DFT results

Q: What does r²SCAN+U give for La2FeGeO6 (P-1)?
A: The electron effective mass is 9.30 m_e.

Task: estimate the r²SCAN+rVV10 result for Ba3SbAs (P2_1/c).
Answer: electron effective mass 1.10 m_e

Q: What does DFT-r2SCAN give for LiAgC2 (P-6m2)?
A: The electron effective mass is 0.34 m_e.

Q: What does DFT-r2SCAN give for Cs2SrPu2O7 (I4/mmm)?
A: The electron effective mass is 8.60 m_e.

Q: What does r²SCAN+rVV10 give for oxammite ((NH4)2C2O4·H2O)?
A: The electron effective mass is 2.00 m_e.

Task: estimate the r²SCAN+rVV10 result for RbZnNpTe3 (Cmcm).
Answer: electron effective mass 0.42 m_e

Task: estimate the r²SCAN+rVV10 result for K2PuSe3 (C2/m).
Answer: electron effective mass 11.00 m_e

Task: estimate the r²SCAN+U result for Ni3(PO4)(P2O7) (P2_1/c).
Answer: electron effective mass 9.80 m_e

Task: estimate the r²SCAN+rVV10 result for Cu2CdSiTe2Se2 (Fmm2).
Answer: electron effective mass 0.15 m_e

Task: estimate the DFT-r2SCAN result for NaAsS2 (P21/c).
Answer: electron effective mass 0.62 m_e

Q: What does r²SCAN+rVV10 give for TlLaTeS (R-3m)?
A: The electron effective mass is 1.80 m_e.

Q: What does DFT-r2SCAN give for K3LaTe2O9 (P63/mmc)?
A: The electron effective mass is 0.65 m_e.

Q: What does DFT-r2SCAN give for Zn2AsPO7 (Cm)?
A: The electron effective mass is 0.40 m_e.

Q: What does DFT-r2SCAN give for Cu2SO4 (C2/c)?
A: The electron effective mass is 0.77 m_e.

Task: estimate the r²SCAN+U result for VSbO2Cl (P21/m).
Answer: electron effective mass 0.74 m_e

Task: estimate the r²SCAN+U+rVV10 result for BaFe2I8 (C2/m).
Answer: electron effective mass 2.90 m_e

Task: estimate the r²SCAN+U result for BiCrPaO5 (C2/c).
Answer: electron effective mass 1.50 m_e

Q: What does r²SCAN+U give for V(PO4)(OH) (P-1)?
A: The electron effective mass is 3.20 m_e.

Task: estimate the DFT-r2SCAN result for Ca5CrN5 (C2/m).
Answer: electron effective mass 0.78 m_e

Task: estimate the DFT-r2SCAN result for RbLiP2O6 (Fdd2).
Answer: electron effective mass 0.54 m_e

Q: What does DFT-r2SCAN give for Gd5As2O10Br (C2/m)?
A: The electron effective mass is 2.40 m_e.

Task: estimate the r²SCAN+rVV10 result for Cs2Li2HfSe4 (C222).
Answer: electron effective mass 0.96 m_e

Q: What does DFT-r2SCAN give for NaWSbO6 (Imma)?
A: The electron effective mass is 2.20 m_e.

Q: What does r²SCAN+rVV10 give for LiH2I (Cmcm)?
A: The electron effective mass is 0.58 m_e.

Q: What does r²SCAN+rVV10 give for Ba2SiAs2 (P2_1/c)?
A: The electron effective mass is 0.47 m_e.

Task: estimate the r²SCAN+rVV10 result for C11H17CdCl2N3 (P-1).
Answer: electron effective mass 15.00 m_e

Q: What does DFT-r2SCAN give for Rb2LiPdF6 (I4/mmm)?
A: The electron effective mass is 36.00 m_e.

Q: What does DFT-r2SCAN give for Cs3ScF6 (P4/mnc)?
A: The electron effective mass is 0.49 m_e.

Task: estimate the r²SCAN+rVV10 result for Cs2Hg3I8 (Cm).
Answer: electron effective mass 0.41 m_e

Task: estimate the DFT-r2SCAN result for KCd2P3O10 (P2_1/m).
Answer: electron effective mass 0.49 m_e

Task: estimate the DFT-r2SCAN result for AgP3O9 (C222_1).
Answer: electron effective mass 4.30 m_e

Q: What does DFT-r2SCAN give for LaZnPO (R-3m)?
A: The electron effective mass is 0.33 m_e.